DFT results

AlGaSe₃ in #8
functional: SCAN
hole effective mass mh* harmonically averaged over directions: 0.775 m_e

ferroelectric LiTaO3 in R3c, +0.75% biaxial strain in the (0001) plane
functional: r²SCAN0
calculated direct band gap: 6.359 eV
experimental value: unstrained LiTaO3 (R3c): smallest direct gap = 4.9 eV (298 K)

Sn₃TiS₂Se₆ in #156, 4.5 GPa
functional: PBE+D3(BJ)
mean atomic volume: 21.6 Å3/atom

MgZnO2 in Ima2
functional: vdW-DF-C09
mean atomic volume: 12.0 Å3/atom

purple plague (Al₂Au) in #225, uniaxial strain ∥ [111]: +1%, transverse dimensions constant
functional: r²SCAN
average nearest-neighbor distance: 2.609 Å
minimum distance from Al to its nearest neighbors: 2.609 Å
longest Al bond length in the first coordination shell: 2.618 Å

cubic perovskite CaCsCl₃
functional: r²SCAN+rVV10
mean atomic volume: 30.9 Å3/atom

Cd₂CaP₂ in #164
functional: PET-MAD-S 1.6 (machine-learned potential)
elastic stiffness coefficient c44: 30.89 GPa
VRH Poisson's ratio: 0.253
longitudinal sound speed in the polycrystalline material: 4.659 km/s
transverse sound velocity vt of the polycrystalline aggregate: 2.680 km/s
elastic-constant Debye temperature TD: 314.2 K

SnHgGeO in #160
functional: SevenNet-l3i5 (machine-learned potential)
compression modulus: 43 GPa

GaInSe₂, two-dimensional crystal
functional: HSE06@PBE
remark: doubtful
conduction band minimum below the vacuum level: 4.06 eV

WZr₂HfBr₁₂ in #166
functional: PBEsol
E_form: -1.09 eV per atom

Y₂Sc₃N₅ in #139
functional: PBEsol
mean atomic volume: 12.5 Å3/atom

GeSb2Te4, sheet, on the lattice of SnSb2Te4
functional: HSE06@PBE
calculated Eg: 1.02 eV

ferroelectric NbLiO₃, uniaxial strain ∥ [11̄00]: -2%
functional: r²SCAN
static dielectric constant ε0: 33.1
experimental value: unstrained NbLiO3 (R3c): static permittivity = 28 (single crystal, along polar axis)

Zn₃CdMg₂O₆ in #47, (001) biaxial strain, ε = +0.8%
functional: PBEsol
energy difference ΔE with respect to the unstrained lattice: 1.144 meV atom⁻¹
mean biaxial stress (tension positive): 2.404 GPa

Sn₂Cu₅Pd in #6
functional: SevenNet-0 (machine-learned potential)
compression modulus: 119 GPa

GaAlAsSb in Pmm2
functional: rev-vdW-DF2
E_form: -0.26 eV per atom

Al₂B₃N₃P₂ in #8
functional: SevenNet-0 (machine-learned potential)
remark: without LO-TO splitting
highest Γ-point phonon frequency: 970 cm⁻¹

Cd₅Se₂Te₃ in #160
functional: Stillinger-Weber (force field)
mean atomic volume: 31.4 Å3/atom

AlGa₂Sb₃ in #8
functional: PBE
configurational energy (Imm2 ordering taken as zero): -0.249 meV atom⁻¹

TiSi2O6 in C222, at 6 GPa
functional: rev-vdW-DF2
mean atomic volume: 14.9 Å3/atom

Y₃LaO₆ in #6
functional: PBE
avg. 1NN shell distance (Y site): 2.351 Å

CoAl₃N in #160
functional: PET-OMat-S (machine-learned potential)
remark: without LO-TO splitting
highest Γ-point phonon frequency: 617 cm⁻¹

Al₂SeS in #187
functional: PBE
electron effective mass: 0.50 m_e

AlGa₂LuO₆ in #146
functional: PBEsol
crystallographic density Dx: 7.175 g/cm3
average nearest-neighbor distance: 1.932 Å
a: 5.081 Å
lattice constant c: 13.58 Å
mean distance between the lutetium site and the 6 closest atoms: 2.203 Å